La2Nb2O5S2 (space group I4/mmm); DFT-r2SCAN; lattice constant a: 4.069 Å; lattice constant c: 22.69 Å